Calculated properties

With rev-vdW-DF2, we obtain for Al(CH3CH(CH2)CH3)3Cl adsorbed on Al/Cu-terminated η2-CuAl(001) (axes b < c < a) (remark: this method missed its lab check) a formation energy w.r.t. Al(s) + CH4(g) + HCl(g) + H2(g) of 4.57 eV.

With r2SCAN+rVV10, we obtain for the reaction O-AlMeCl* + OH → O-AlCl(OH)* + Me (ligand's substitution by a radical; following O-H* + AlMe2Cl → O-AlMeCl* + CH4; the grafted Al is bonded to one O and one OH of the surface) on α-cristobalite SiO2(101) with single silanols (one OH per surface Si) at 4.9 per nm² (1.63 nm² cell) an Al-O bond length of the newly formed bond in the product of 1.69 Å.

With r²SCAN, we obtain for an excess Ir atom in non-crystalline TiSi2O6 (charge 0, mean over cells) (remark: a learned potential made the glass) a Bader charge of Ir at the start of migration of 0.10 e, a total spin moment at the initial state (IS) of the hop of 1 μB, an Ir nearest-neighbor distance before migration of 1.89 Å and a host strain energy at the start of the migration path of 4.12 eV.

Calculations on aluminum-doped HfO2, antipolar orthorhombic phase (Pbca), 12.5% of cation sites doped, 3.12% of oxygen sites vacant as compensation (clamped to the polar phase's (111) plane at -2% biaxial strain, in its own lowest orientation, one quasi-random Hf28Al4O62 cell) with HSE06 on r2SCAN+rVV10 geometries (remark: not checked against measurements; a more distorted form of the stress-free polar phase is lower) yield an energy difference from the polar Pca2_1 film, E − E_film(Pca2_1) of -20.8 meV per formula unit.

Calculations on the first transition state in the aqueous cleavage of the Ga-O bond of Ga(OH)2(H2O)-OSn(OH)3 (a cluster model of an oxide of In, Ga, Zn or Sn, such as IGZO or ITO) by HF with H3O⁺ (3 further explicit waters, etchant at 1 mol/L, its parts already together, a path on which the metal first binds the new group; at this point: Ga-F forms and 2 H transfers) with B3LYP-D4/C-PCM yield a r(Ga–O_leaving) of 1.983 Å, a magnitude of the imaginary vibrational frequency of 92 cm⁻¹, a d(Ga–F) of the forming bond of 2.496 Å and a forming bond–leaving group bond angle of 81 °.

With HSE, we obtain for a Si substitutional on Al next to an Al monovacancy in aluminum nitride (charge +1, spin 3/2, about C1 symmetry, nucleus: Al with 4 N at 1.87 to 1.89 Å, 1.87 Å from the atom with the most spin) (remark: the ground state is unsure; the sign means little, as η is near 1) a ²⁷Al quadrupolar coupling constant of -2.76 MHz and an asymmetry of the EFG tensor of 0.90.

Calculations on an O atom (neighbours Ga at 1.83 Å (which has 4 O), Zn at 1.93 Å (4 O), Zn at 1.94 Å (4 O)) in non-crystalline Ga-Zn oxide of metal composition Ga:Zn = 1:5 (defect-free, quenched sample 2, 1 eV broadening, energy scale calibrated to ZnO's measured peak) with r2SCAN with half a core hole (remark: not checked against measurements; a learned potential made the glass) yield an O K-edge absorption intensity at the top of peak 1 of 4 (as a cross section) of 1.07 Mb, an O K-edge XAS intensity at the top of peak 2 of 4 (as a cross section) of 1.02 Mb, a maximum cross-section of the 3rd of 4 peaks in the O K-edge absorption spectrum of 0.60 Mb and a peak absorption cross section σ_peak at the oxygen K edge (4th peak out of 4) of 0.63 Mb.

Calculations on a free-standing (001) film of 6 cation layers cut from monoclinic (P21/c) Hf0.5Zr0.5O2 (Hf and Zr in alternate planes, 2×1 cell, bare, doped with 1 Y for Hf and 1 interstitial H per 53 Å² cell, dopants in the outermost cation layer at the face with the lower vacuum level before doping) with r2SCAN on r2SCAN+rVV10 geometries (remark: the same calculation in r2SCAN+rVV10 missed its lab check) yield a segregation energy of Y dopants from mid-film sites (negative if energetically favourable) of -1.673 eV per Y.

Calculations on an Al substitutional on Ga next to a Mg substitutional on Ga in β-gallium oxide (charge 0, spin 1/2, on the Ga site with 6 O at a mean 2.00 Å and the Ga site with 6 O at a mean 2.00 Å, about C1 symmetry, nucleus: O with 3 Ga at 1.84 to 1.96 Å, 3.05 Å from the atom with the most spin) with r2SCAN on HSE06 geometries yield a ¹⁷O quadrupolar coupling constant CQ of 4.28 MHz and a spin-up minus spin-down electron count in the atom's Voronoi cell of 0.036 electrons.

Calculations on C on a lattice site next to In on a lattice site in silicon (net spin 1 μB at charge 0 and 0 μB at charge -1) with HISS yield an offset ΔQ of the potential energy curve minima for charge states 0 and -1 of 1.38 amu^½ Å and a peak atomic displacement for the 0/-1 charge-state pair of 0.10 Å.

With RPBE//rev-vdW-DF2, we obtain for the formation of 2 O* from surface-bound O2 on the (211) facet of Rh with an adlayer of 1.7 acetylacetonate ligands per nm² (1.78 nm² cell, acac: acetylacetonate) a transition-state energy relative to the separately adsorbed products of 2.53 eV.

Calculations on interstitial F in amorphous Ga-Zn oxide (Ga:Zn = 1:2) with HISS (remark: a learned potential made the glass; not checked against measurements; a lower hop is often missed; one hop doesn't show how mobile it is) yield a standard deviation across sites of the lowest single-hop activation energy of F, charge -1 of 0.42 eV.

With TASK, we obtain for interstitial H near the interface of monoclinic HfO2(001) on amorphous SiO2 (0.2 Å into the amorphous SiO2 from interface 2, bonded to 1 O at charge +2, bonded to 1 Hf + 1 Si at charge -1) (remark: one site in one model; one charge is only metastable; the same calculation in HSE06 missed its lab check) a height of the +2/+1 charge-state transition level above the valence band maximum of monoclinic HfO2 of -0.58 eV.

With TASK, we obtain for a missing indium atom near the interface of In0.5Ga0.5As coherently grown on InP(001) (0.8 Å into the InP from interface 1, at a site bonded to 2 As + 2 P) (remark: one site in one model; the defect moves or rebonds away from this site; a broken-symmetry spin state; the same calculation in HSE06 missed its lab check) an effective correlation energy U_eff at charge state -1 of -0.12 eV.

Calculations on an In atom (with a share of the trapped electrons; neighbours O at 2.08, 2.12 and 2.17 Å; nearest metal Ga at 2.51 Å; 5.37 Å from the defect) at an O vacancy holding one H (charge -1; as H on metal; the missing O was bonded to 3 Ga; nearest metals Ga at 1.6 Å, Ga at 2.1 Å, Ga at 2.9 Å, In at 3.1 Å and In at 3.4 Å) in non-crystalline In-Ga oxide of metal composition In:Ga = 1:2 with r²SCAN (remark: not checked against measurements; a learned potential made the glass; metals trap two of the electrons, and in HSE06 such forms are almost never as stable as charge +1; includes a lasting rearrangement of the glass; without the cell's charged background, about 0.2 eV higher per unit of positive charge; with the core hole its sign may differ) yield an In 1s XPS binding energy shift (initial-state approximation) referenced to the mean of all In sites in the defect-free film of 0.29 eV and an In 1s binding energy shift without final-state effects, relative to the same atom in the absence of the defect of -0.26 eV.

With HSE06 on r2SCAN+rVV10 geometries, we obtain for tetragonal (P42/nmc) HfO2 with Ce on 12.5% of the cation sites (clamped to the polar phase's (001) plane at 0% biaxial strain, in its own lowest orientation, one quasi-random Hf28Ce4O64 cell) (remark: the same calculation in r2SCAN+rVV10 missed its lab check; the tetragonal cell is distorted, and is tetragonal only on average) an energy difference from the polar Pca2_1 film, E − E_film(Pca2_1) of 52.1 meV per formula unit.

With r²SCAN, we obtain for a Zn atom (bonded to 4 O; 3.77 Å from the defect) at interstitial H (charge -1; as H on metal; nearest metals Zn at 1.6 Å, In at 2.2 Å, Zn at 2.4 Å, In at 3.1 Å and Zn at 3.1 Å) in amorphous In-Zn oxide (In:Zn = 1:2) (remark: not checked against measurements; a learned potential made the glass; usually not the lowest form at this charge; without the cell's charged background, about 0.2 eV higher per unit of positive charge; with the core hole its sign may differ) a Zn 1s XPS binding energy shift (initial-state approximation) referenced to the mean of all Zn sites in the defect-free film of -0.03 eV and a Zn 1s binding energy shift without final-state effects, relative to the same atom in the absence of the defect of 0.02 eV.

Calculations on cleavage on the (0001) plane of Ti5Si3 [P63/mcm] (Mn5Si3-type structure, cut between atomic planes 1.28 Å apart, with Ti outermost on one side and Ti and Si on the other) with r2SCAN+rVV10 on r2SCAN geometries (remark: not checked against measurements; r2SCAN probably overstates the clean faces' magnetism) yield a work of cleavage into two relaxed (1×1) surfaces of 4.48 J m-2, a rigid decohesion energy (sum over both surfaces, no relaxation) of 4.72 J m-2 and a critical stress σc for rigid cleavage, estimated at the r²SCAN peak-stress opening of 28.0 GPa.

With r²SCAN, we obtain for Pca2₁ Hf0.5Zr0.5O2 with 6.25% Mg on cation sites, compensated by vacancies on 3.12% of O sites ((111) film at -2% biaxial strain, one quasi-random Hf15Zr15Mg2O62 cell, single domain, axis 1 the long one and 3 along the polarization as counted from fluorite) (remark: not checked against measurements) a piezoelectric charge constant d33,f of a clamped film, perpendicular to the film plane of -3.99 pm/V.

With HSE, we obtain for Re on Ga's site in wurtzite GaN [P63mc] (charge +2, spin 1, about C3v symmetry, nucleus: N with 4 Ga at 1.93 to 1.96 Å, 3.77 Å from the atom with the most spin, mean of 6 alike) a ¹⁴N principal hyperfine coupling constant (smallest in magnitude) of 0.52 MHz, a principal component of A(¹⁴N) with the second-largest magnitude of 0.64 MHz, a principal ¹⁴N hyperfine coupling constant of largest magnitude of 1.00 MHz and a core contribution to A_iso(¹⁴N) of -0.10 MHz.

Calculations on an In atom (bonded to 5 O at 2.10 to 2.14 Å) in non-crystalline In-Zn oxide of metal composition In:Zn = 5:1 (defect-free, quenched sample 7) with LAK on r2SCAN geometries (remark: such values missed their lab check, which had only other elements; a learned potential made the glass) yield a ¹¹⁵In nuclear quadrupole coupling constant (C_Q) of 279 MHz.

With TASK, we obtain for an N dangling bond (backed by two Si) with added F near the interface of Si3N4 on the polar faces of Al0.25Ga0.75N (4.6 Å into the amorphous Si3N4 from interface 2, the N face, (000-1), of Al0.25Ga0.75N against Si3N4) (remark: one site in one model; a metastable level in HSE06; the glass itself may hold the carrier; a lower structure may be missing; a nearby site is lower; a lower state of another sort isn't counted; the defect moves or rebonds away from this site; the carrier is trapped on other atoms nearby; the same calculation in HSE06 missed its lab check) a thermodynamic charge-state transition energy (+1/0) from the valence band top of Al0.25Ga0.75N of 0.84 eV.

With r2SCAN with semicore states, we obtain for an O atom (bonded to 4 Zn at 1.94 to 2.06 Å) in non-crystalline In-Zn oxide of metal composition In:Zn = 1:5 (defect-free, quenched sample 4) (remark: such values missed their lab check; a learned potential made the glass) a ¹⁷O QCC (C_Q) of -1.62 MHz.

With harmonic transition-state theory on optB88-vdW//rev-vdW-DF2, we obtain for C–N bond scission in CN* to give C* + N* on Ir(111) at a precoverage of 5.8 N nm⁻² (1.03 nm² cell) (remark: the same calculation in rev-vdW-DF2 missed its lab check on clean surfaces' barriers; the barrier may be too high, as the path starts above the reactants' lowest state) a base-10 logarithm of the forward reaction rate constant in s⁻¹ at 200 °C of -18.0, a base-10 logarithm of the forward reaction rate constant in s⁻¹ at 300 °C of -12.8, a base-10 logarithm of the forward reaction rate constant in s⁻¹ at 400 °C of -9.1 and a log10 of the reverse rate constant in s⁻¹ at 300 °C, per site at unit coverages of 0.3.

With r²SCAN, we obtain for H in an interstitial position in Nb4N3 [I4/mmm, #139] (most stable site, H next to 6 Nb) a H vibrational energy ħω (lowest of three modes, frozen host lattice) of 84 meV, a ħω_2 of H in the frozen host (ω1 ≤ ω2 ≤ ω3) of 84 meV and a vibrational quantum hν of H in a rigid host (stiffest of three modes) of 137 meV.

With PBEsol at r2SCAN's lattice, we obtain for a B substitutional on In next to H in an interstitial position in indium phosphide (charge +1, C3v symmetry, local vibrational mode: the highest of 10, mainly a stretch of P-H) a harmonic wavenumber for a supercell of 64 lattice sites with single-k-point sampling of 2197 cm⁻¹.

With DD-PBE0 on HSE06 geometries, we obtain for a P substitutional on Si next to a Ti substitutional on Si in 4H-silicon carbide (4H polytype, charge 0, spin 1/2, on the quasi-cubic site of Si and the quasi-cubic site of Si, about C1 symmetry, nucleus: C with 3 Si at 1.84 to 1.85 Å and 1 Ti at 2.11 Å, 2.11 Å from the atom with the most spin) an isotropic ¹³C hyperfine coupling constant of -12.9 MHz, an anisotropic ¹³C HFC A_aniso (A∥ = A_iso + 2A_aniso) of -0.78 MHz and a spin-up minus spin-down electron count in the atom's Voronoi cell of 0.015 electrons.

With r2SCAN-D4/SMD//B3LYP-D4 with no outer waters and a literature proton hydration energy, we obtain for the ionization of C4H5O5⁻ to its conjugate base C4H4O5²⁻ and H⁺ in aqueous solution (ligand, in any protonation state: L-malate) (remark: the same calculation in ωB97M-V/SMD missed its lab check; the method's mean absolute error on like measurements is 3.4 log units) a pKa (25 °C) of 8.1.

Calculations on the Σ5 (310)[001] symmetric tilt coincidence-site-lattice boundary in CsCl-type RhAl with Ni occupying the Al site (one solute atom per 0.84 nm²) with RPBE (remark: not checked against measurements) yield a min E_seg vs. substitutional solute in bulk RhAl (E_seg < 0: segregation favored) of -0.32 eV.

With LAK on r2SCAN geometries, we obtain for an O atom (bonded to 2 Ga and 2 Zn at 1.87 to 2.33 Å) in amorphous In-Ga-Zn-O (In:Ga:Zn = 1:3:6) (defect-free, quenched sample 6) (remark: such values missed their lab check; a learned potential made the glass) a ¹⁷O QCC (C_Q) of -2.92 MHz.

With r2SCAN+rVV10 with HSE06 band edges, we obtain for a Co substitutional on Zn in MgZnSe2 [P-4m2, #115] (an ordered alloy) (remark: less sure for a partly filled d or f shell; the host's gap may be too narrow; this method missed its lab check) a (+1/0) thermodynamic transition level above the valence band edge of 0.22 eV, a (+1/0) thermodynamic transition level below the conduction band edge of 2.72 eV, a (0/−1) thermodynamic transition level above the valence band edge of 2.67 eV and a (0/−1) thermodynamic transition level below the conduction band edge of 0.27 eV.

Calculations on one triplet O2 molecule in a-Hf2Si2O5N2 with r2SCAN+rVV10 (remark: not checked against measurements; a learned potential made the glass; the search can miss sites where the gas takes an electron or reacts; for the intact gas, which may also react with the glass; may be too low, as a cell with no path isn't counted; in some cells what the saddle joins is unconfirmed, or the gas is partly an ion, which semilocal DFT favours, or some of the gas's spin passes to the glass, or the top is approximate, as no saddle converged) yield a median permeation activation energy EP (4 cells, maximum along the most favorable pathway through the glass, measured from the free gas) of 2.32 eV, a ZPVE-corrected permeation energy barrier (top of the easiest percolation path through the glass, free gas taken as zero, median over 4 cells) of 2.38 eV, a diffusion energy barrier ΔE_diff (top of the easiest pathway through the glass, with the lowest-energy site as zero), median value for 4 cells of 2.54 eV and a diffusion barrier height ΔE‡ + ΔZPE (highest point of the easiest path through the glass minus the lowest site, median of 4 cells) of 2.56 eV.